compound	space group	system	theory	remark	result
Pt_6 cluster on a 1T-PtSe2 monolayer	-	adsorption only, no surface reaction	r2SCAN+rVV10	this method missed its lab check; rests on an intact structure that is metastable against reacting with the surface	E_upright/heaped − E_flat -0.59 eV
antiparallel ZnBr2/SnS2 heterobilayer (CdI2-type ZnBr2 on top) in AbC AcB stacking	-	registry given bottom first, anions in caps, strained to a shared lattice constant a	rev-vdW-DF2 with spin-orbit coupling	not checked against measurements	calculated band gap Eg 1.51 eV
amorphous In-Ga-Zn-O (In:Ga:Zn = 1:2:1)	-	In atom (neighbours O at 2.09, 2.12, 2.13, 2.16 and 2.34 Å; nearest metal Ga at 3.06 Å; 4.86 Å from the defect) at an O vacancy holding one H (charge 0; as H on metal; the missing O was bonded to 1 In, 1 Ga and 1 Zn; nearest metals Zn at 1.7 Å, Ga at 2.0 Å, In at 2.6 Å, Ga at 3.1 Å and Ga at 3.3 Å)	LAK on r2SCAN geometries	a learned potential made the glass; it may ionize in a larger cell; this form is never the stable one in HSE06	s contribution to the local spin moment in the PAW sphere 0.008 electrons; p-projected spin density integrated over the atomic PAW sphere 0.001 electrons; nd↑ − nd↓ in the atom's PAW sphere 0.000 electrons
aqueous conversion of [Ge(C3H2O4)(H2O)] (trigonal pyramidal, singlet, ligand bound by 2 carboxyl O) to [Ge(C3H2O4)(H2O)2] (seesaw, singlet, ligand bound by 2 carboxyl O)	-	balanced by liquid water; ligand, in any protonation state: malonate	PBE0-D3(BJ)/SMD//B3LYP-D4 with no outer waters	not checked against measurements	standard free energy change ΔG° at 25 °C 10.1 kJ/mol
gaseous Pt(CO)2(SMe2)	-	name: dicarbonyl(dimethyl sulfide)platinum	binary-encounter-Bethe (BEB) theory on G0W0 levels//ωB97X-D3(BJ)	not checked against measurements	peak electron-impact TICS 23.9 Å²; position of the maximum in the electron ionisation cross-section 76 eV
clean Mo(100) surface after addition of 1.3 F/nm²	-	recoil ejection of MoF from the surface, kick along the outward normal to the group MoF as a whole with ligands that it shared with its neighbours, which has 9 Mo-Mo and 1 F-Mo bonds to the surface and whose Mo lies 1.69 Å below the highest atom, 0.79 nm² cell at 0 K	r2SCAN molecular dynamics	this method missed its lab check on differences between elements' cohesive energies; the threshold for a recoil of one of its atoms alone could be quite different	recoil energy at the ejection threshold 7.72 eV; threshold recoil energy / frozen-atom removal energy 1.03
amorphous In-Ga-Zn oxide (In:Ga:Zn = 4:1:1)	-	In atom (bonded to 6 O at 2.09 to 2.26 Å), defect-free, quenched sample 7	LAK on r2SCAN geometries	such values missed their lab check, which had only other elements; a learned potential made the glass	¹¹⁵In NMR quadrupolar coupling parameter C_Q 137 MHz
a shorted capacitor of wurtzite Ga0.67Sc0.33N (0001) between Re(0001) electrodes	-	8 cation planes thick, ordered alloy with zigzag chains of the rarer cation, hcp Re strained to fit the film, single domain, planes counted from the interface that the polarization points away from	r2SCAN+rVV10	not checked against measurements; an interface reacted	cation ⟨q_Bader⟩ in cation layer 1 1.34 e; cation ⟨q_Bader⟩ in cation layer 2 1.70 e; cation ⟨q_Bader⟩ in cation layer 3 1.70 e; cation ⟨q_Bader⟩ in cation layer 4 1.70 e; cation ⟨q_Bader⟩ in cation layer 5 1.70 e; cation ⟨q_Bader⟩ in cation layer 6 1.70 e
amorphous In-Ga-Zn-O (In:Ga:Zn = 1:4:1)	-	Ga atom (bonded to 4 O; 3.74 Å from the defect) at an O vacancy (charge 0; the missing O was bonded to 1 In, 1 Ga and 1 Zn; nearest metals Ga at 1.5 Å, In at 1.6 Å, Zn at 2.2 Å, Ga at 3.3 Å and Ga at 3.6 Å)	r²SCAN	not checked against measurements; a learned potential made the glass; with the core hole its sign may differ	initial-state chemical shift of the Ga 1s binding energy from its mean in the defect-free film 0.19 eV; initial-state gallium 1s core-electron binding energy minus that of the same atom without the defect 0.21 eV
GaAl3P4	#215	substitutional vanadium impurity at the Ga site, chemically ordered alloy, elemental reservoirs (Δμi = 0 for all species)	HSE	a hybrid suits this metal reservoir poorly; not checked against measurements	defect formation energy E^f for a mid-gap Fermi level 0.21 eV; stable charge state q at midgap EF 0.00 e; formation energy E_f of the defect with charge 0 for a Fermi level at the top of the valence band 0.21 eV; formation energy E_f of the defect with charge -1 for a Fermi level at the top of the valence band 2.09 eV
elementary step AlClI2* + * → AlI2* + Cl* on NiAl(100) with Al termination	-	-	r2SCAN+rVV10//rev-vdW-DF2	the same calculation in rev-vdW-DF2 missed its lab check	reaction barrier measured from the adsorbed reactant 0.51 eV; transition-state energy referenced to the vapour-phase reactant -2.69 eV
hydrogenated a-Si containing 10 atomic percent hydrogen (represented by H12Si108)	-	reaction Si-Si + HBr → Si-Br + H-Si of one molecule with one Si-Si bond, at one 2.33 Å bond picked for a low transition state, with the attacked Si bonded to 4 Si, and the leaving Si to 4 Si at angles of 89°, 111° and 134° to the bond, with the molecule beside it, before it reacts	r2SCAN+rVV10	a learned potential made the glass	interatomic distance between the attacked and leaving silicon atoms 2.35 Å; distance of the molecule's bromine atom from the attacked silicon atom 3.54 Å; distance d(Br–H) between the molecule's Br and the H being transferred 1.46 Å; distance between the leaving Si and the transferred H 2.49 Å